DFT results

GaAs, oxygen–arsenic complex (O$_\text{As}$–As$_\text{Ga}$), charge -1 by r2SCAN meta-GGA -> QTAIM charge of a single As atom 1.4 Å away from the defect centre 0.09 e, QTAIM charge of a single Ga atom 2.2 Å away from the defect centre 0.69 e, mean Bader charge on 2 Ga atoms at 2.6 Å from the defect centre 0.96 e, net Bader charge of one arsenic atom located 3.5 Å from the center of the defect, for the lower-valued of 2 kinds of site there -0.58 e, mean net Bader charge of 2 arsenic atoms located 3.5 Å from the center of the defect (algebraically higher of 2 site types there) -0.52 e, QTAIM charge of a single As atom 3.8 Å away from the defect centre -0.68 e
CuAu-I ordered InGaAs$_{2}$ in P$\bar{4}$m2, zinc–tin complex (Zn$_\text{Ga}$–Sn$_\text{In}$), In and Ga in alternate (001) planes (the real alloy is mostly random), charge 0 by r2SCAN meta-GGA -> QTAIM charge of a single As atom 4.3 Å away from the defect centre -0.70 e, QTAIM charge of a single As atom 4.5 Å away from the defect centre -0.68 e, mean Bader charge on 2 Ga atoms at 5.5 Å from the defect centre 0.68 e, QTAIM charge of a single In atom 5.5 Å away from the defect centre 0.70 e, QTAIM charge of a single In atom 6.2 Å away from the defect centre 0.71 e
Si in Fd-3m, cleavage through a sheet of As on Si sites in the (111) plane, 3.9 As per nm² or 1 per 2 primitive cells of the plane, neutral cell, cut between atomic planes 2.36 Å apart, with As in the crystal before cleaving by r2SCAN meta-GGA -> QTAIM atomic charge q(As) -1.03 e, closest As-Si contact 2.425 Å, expansion perpendicular to the sheet 0.02 Å
zinc-blende AlAs in F-43m, Si on Al's site next to a vacancy of Al, charge -2 by r2SCAN meta-GGA (remark: leaves out electrons in basins with no nucleus) -> QTAIM charge of a single As atom 1.2 Å away from the defect centre -1.35 e, mean Bader charge on 2 As atoms at 3.0 Å from the defect centre -1.79 e, mean Bader charge on 2 As atoms at 3.1 Å from the defect centre -1.66 e, mean Bader charge on 2 Al atoms at 3.3 Å from the defect centre 1.96 e, mean Bader charge on 2 Al atoms at 3.4 Å from the defect centre 1.96 e, QTAIM charge of a single As atom 4.0 Å away from the defect centre -1.80 e